Computed values

intermetallic InBi (space group P6₃/mmc, No. 194)
functional: DFT-PBEsol
remark: doubtful
mean magnitude of the group velocity on the Fermi surface: 8.189 10⁵ m/s

CsCl-type MgRh
functional: PW91
mean magnitude of the group velocity on the Fermi surface: 6.128 10⁵ m/s

barium silicide (BaSi) (space group Cmcm, No. 63)
functional: DFT-PBEsol
remark: doubtful
mean magnitude of the group velocity on the Fermi surface: 2.800 10⁵ m/s

Ag3Pt (space group Pm-3m)
functional: DFT-r2SCAN
mean magnitude of the group velocity on the Fermi surface: 9.363 10⁵ m/s

intermetallic Pt₂AuAg (space group C2/m, No. 12)
functional: WC
remark: doubtful
mean magnitude of the group velocity on the Fermi surface: 6.343 10⁵ m/s

Nb₂GeS (space group Imm2, No. 44)
functional: optB86b-vdW
mean magnitude of the group velocity on the Fermi surface: 3.371 10⁵ m/s

InPN₂ (space group P3m1, No. 156)
functional: DFT (LDA)
remark: doubtful
mean magnitude of the group velocity on the Fermi surface: 4.793 10⁵ m/s

hexagonal close-packed Rh
functional: optB88-vdW
remark: doubtful
mean magnitude of the group velocity on the Fermi surface: 3.792 10⁵ m/s

intermetallic TiVMnFe (space group P4mm, No. 99)
functional: DFT-PBEsol
mean magnitude of the group velocity on the Fermi surface: 3.477 10⁵ m/s

intermetallic YSn₃ (space group Pm3̄m, No. 221)
functional: DFT (LDA)
mean magnitude of the group velocity on the Fermi surface: 7.259 10⁵ m/s

NiTi2 (space group Fm-3m)
functional: DFT (LDA)
remark: doubtful
mean magnitude of the group velocity on the Fermi surface: 2.026 10⁵ m/s

CoAgAl2 (space group P4/mmm)
functional: DFT (LDA)
remark: doubtful
mean magnitude of the group velocity on the Fermi surface: 4.640 10⁵ m/s

D022 VAl3 (space group I4/mmm)
functional: DFT-PBEsol
mean magnitude of the group velocity on the Fermi surface: 2.090 10⁵ m/s

Sn₂GeSi (space group Cm, No. 8)
functional: DFT (LDA)
remark: doubtful
mean magnitude of the group velocity on the Fermi surface: 8.460 10⁵ m/s

L12 Pd3Fe (space group Pm-3m)
functional: DFT-r2SCAN
remark: doubtful
mean magnitude of the group velocity on the Fermi surface: 3.668 10⁵ m/s

TiSSe (space group R3m)
functional: DFT (LDA)
mean magnitude of the group velocity on the Fermi surface: 2.114 10⁵ m/s

hafnium zirconium nitride (HfZrN₂) (space group P6̄m2, No. 187)
functional: DFT-r2SCAN
remark: doubtful
mean magnitude of the group velocity on the Fermi surface: 5.902 10⁵ m/s

intermetallic TiCo₂Hg (space group Fm3̄m, No. 225)
functional: RPBE
mean magnitude of the group velocity on the Fermi surface: 2.782 10⁵ m/s

intermetallic Au₃Cd (space group Pm3̄m, No. 221)
functional: DFT-PBE
remark: doubtful
mean magnitude of the group velocity on the Fermi surface: 11.23 10⁵ m/s

Ag (space group Fm-3m)
functional: DFT-PBE
mean magnitude of the group velocity on the Fermi surface: 13.91 10⁵ m/s

EuO (space group Fm-3m)
functional: DFT-PBEsol
mean magnitude of the group velocity on the Fermi surface: 1.385 10⁵ m/s
highest spin moment of any atom: 6.662 μB
experimental value: ordered moment = 6.9 μB (rock salt, for Eu)

AlNbN2 (space group R-3m)
functional: DFT-r2SCAN
remark: doubtful
mean magnitude of the group velocity on the Fermi surface: 4.896 10⁵ m/s

intermetallic CuAl₃ (space group P4/mmm, No. 123)
functional: DFT-PBEsol
mean magnitude of the group velocity on the Fermi surface: 11.14 10⁵ m/s

RuOCl₂ (space group Immm, No. 71)
functional: DFT (LDA)
mean magnitude of the group velocity on the Fermi surface: 7.035 10⁵ m/s

CsCl-type HfCo
functional: DFT-PBE
remark: not the ground state
mean magnitude of the group velocity on the Fermi surface: 3.666 10⁵ m/s

intermetallic PdCd₃ (space group Pm3̄m, No. 221)
functional: DFT-PBE
mean magnitude of the group velocity on the Fermi surface: 11.68 10⁵ m/s

InGaNSb (space group R3m, No. 160)
functional: PW91
remark: doubtful
mean magnitude of the group velocity on the Fermi surface: 3.923 10⁵ m/s

intermetallic BaPb (space group Cmcm, No. 63)
functional: DFT-PBE
remark: doubtful
mean magnitude of the group velocity on the Fermi surface: 3.980 10⁵ m/s

LaIn3 (space group Pm-3m)
functional: DFT (LDA)
remark: doubtful
mean magnitude of the group velocity on the Fermi surface: 4.962 10⁵ m/s

L12 Au₃Li
functional: r2SCAN+D3(BJ)
mean magnitude of the group velocity on the Fermi surface: 8.647 10⁵ m/s

LiCoO2 (space group P4/mmm)
functional: DFT-PBE
mean magnitude of the group velocity on the Fermi surface: 3.297 10⁵ m/s
spin polarisation in the vicinity of the Fermi level: -46.29 %
highest spin moment of any atom: 1.931 μB

L12-ordered Fe₃Pt
functional: LDA (VWN)
remark: doubtful
mean magnitude of the group velocity on the Fermi surface: 2.765 10⁵ m/s